Calculated properties

compound, space group, system, method, remark, spin density integrated over the atom's Voronoi cell [electrons]
diamond cubic Si, Fd-3m, "Al on Si's site next to interstitial Cr, charge +1, spin 2, about Cs symmetry, nucleus: Si with 3 Si at 2.35 to 2.37 Å, 1 Al at 2.55 Å and 1 Cr at 2.65 Å, 2.65 Å from the atom with the most spin, mean of 2 alike", DD-PBE0 on HSE06 geometries, -, 0.012
4H-silicon carbide, -, "vacant Si site next to Ti at the Si position, 4H polytype, charge -2, spin 1, on the hexagonal site of Si and the quasi-cubic site of Si, about Cs symmetry, nucleus: Si with 4 C at 1.83 to 1.91 Å, 1.83 Å from the atom with the most spin, mean of 2 alike, the 3rd highest in isotropic coupling's size of 3 such", DD-PBE0 on HSE06 geometries, -, 0.011
baddeleyite-type hafnium oxide, -, "S at the O position, charge +3, spin 1/2, on the O site with 3 Hf at a mean 2.08 Å, about C1 symmetry, nucleus: S with 2 O at 1.70 to 1.98 Å and 3 Hf at 2.49 to 2.84 Å, part of the defect and with the most spin", PBEsol on HSE06 geometries, this charge is never the stable one, 0.447